Calculated properties

When C14H12Br2N2Pb (C2/c) is calculated with r2SCAN+rVV10, the energy separation ΔE to the next valence band is 0.08 eV.
When MnIn2SnO6 (R-3) is calculated with r2SCAN+U, the second-order elastic constant C15 is 1.0 GPa.
When YNi2Zn2 (I4/mmm) is calculated with r2SCAN meta-GGA, the computed band gap E_g is 0.00 eV.
When C12H12NaO12Yb (C222_1) is calculated with r2SCAN+rVV10, the net magnetization is 0.031 T.